PBE+D3(BJ) gives Mo₃WS₈ [Imm2, no. 44] (under +5.4% shear between [100] and [001]) an orientationally averaged effective hole mass (harmonic average) of 0.694 mₑ, an energy relative to the unstrained structure of 14.35 meV/atom and a σ_shear of 4.897 GPa.

DFT-PBEsol gives NaLaTi2O6 [P4/mmm] (+1.12% shear strain between [110] and [001]) (remark: doubtful) an orientationally averaged effective hole mass (harmonic average) of 1.219 mₑ.

DFT-PBEsol predicts that CdPb₃Se₄ [C2/m, no. 12] has an orientationally averaged effective hole mass (harmonic average) of 0.227 mₑ.

r2SCAN+rVV10 gives 1T-HfSe2 [P-3m1] (+2.4% shear strain between [11-20] and [0001]) an orientationally averaged effective hole mass (harmonic average) of 0.370 mₑ.

DFT (LDA) gives Hf₂CaBaO₆ [P4/mmm, no. 123] (remark: doubtful) an orientationally averaged effective hole mass (harmonic average) of 1.216 mₑ.

r2SCAN+rVV10 predicts that yttrium zirconate pyrochlore ((001) plane strained biaxially by -2.4%, remaining dimensions unchanged) (remark: doubtful) has an orientationally averaged effective hole mass (harmonic average) of 0.846 mₑ.

DFT-r2SCAN gives Ta3N5 [Imm2] (+3% biaxial strain in the (001) plane) an orientationally averaged effective hole mass (harmonic average) of 1.175 mₑ and an average in-plane stress (tensile positive) of 14.61 GPa.

DFT-PBEsol predicts that Mg2Zn3S4Se [R3m] has an orientationally averaged effective hole mass (harmonic average) of 0.613 mₑ.

vdW-DF-cx predicts that Sc₂GeSnO₇ [Cm, no. 8] has an orientationally averaged effective hole mass (harmonic average) of 4.243 mₑ.

DFT-PBE gives alpha-cristobalite silica [P4₁2₁2, no. 92] an orientationally averaged effective hole mass (harmonic average) of 1.764 mₑ.

TPSS predicts that GaB3N2P2 [P3m1] has an orientationally averaged effective hole mass (harmonic average) of 0.394 mₑ.

PBE+D4 predicts that Zn₂CdMgO₄ [Cm, no. 8] (under biaxial strain of -2% in the (001) plane) has an orientationally averaged effective hole mass (harmonic average) of 0.514 mₑ.

DFT-PBE predicts that ZnIn2SiO6 [R-3] (remark: doubtful) has an orientationally averaged effective hole mass (harmonic average) of 1.424 mₑ.

rSCAN gives WMoSe2Te2 [P-6m2] (+1.5% biaxial strain in the (0001) plane) (remark: doubtful: the gap is so narrow that the bands may be inverted) an orientationally averaged effective hole mass (harmonic average) of 0.591 mₑ.

vdW-DF2 predicts that GeTiO₃ [R3̄, no. 148] has an orientationally averaged effective hole mass (harmonic average) of 0.826 mₑ.

DFT-PBE predicts that Ge2Sn3SiN8 [Pm] (+1.5% biaxial strain in the (100) plane) (remark: doubtful) has an orientationally averaged effective hole mass (harmonic average) of 2.265 mₑ.

DFT-PBE gives AsGa₂BN₄ [Pm, no. 6] (cell parameters taken from InGa₂BN₄) an orientationally averaged effective hole mass (harmonic average) of 0.900 mₑ.

DFT-r2SCAN predicts that Ga₅InN₆ [Cm, no. 8] (+2% uniaxial deformation along [001]) has an orientationally averaged effective hole mass (harmonic average) of 0.445 mₑ, an energy relative to the unstrained structure of 4.651 meV/atom and a uniaxial stress σ (positive in tension) of 6.334 GPa.

DFT-PBE predicts that SnMg₂SiN₄ [C2, no. 5] (at a pressure of 12 GPa) (remark: doubtful) has an orientationally averaged effective hole mass (harmonic average) of 3.782 mₑ.

SCAN predicts that monoclinic zirconia [P2₁/c, no. 14] (remark: doubtful) has an orientationally averaged effective hole mass (harmonic average) of 2.633 mₑ.

PBE+D3(BJ) gives SrGeCO [P3m1, no. 156] an orientationally averaged effective hole mass (harmonic average) of 1.923 mₑ.

DFT (LDA) gives AlGaIn₂N₄ [P3m1, no. 156] (under biaxial strain of +1% in the (0001) plane) an orientationally averaged effective hole mass (harmonic average) of 0.288 mₑ.

DFT-PBEsol gives 6H-zinc selenide [P6₃mc, no. 186] an orientationally averaged effective hole mass (harmonic average) of 0.236 mₑ. Experiment gives ZnSe (F-43m) a hole mass of 0.6 m_e (density-of-states).

PBEsol+U predicts that Ti₂SnBa₃O₉ [P4/mmm, no. 123] (remark: doubtful) has an orientationally averaged effective hole mass (harmonic average) of 1.122 mₑ.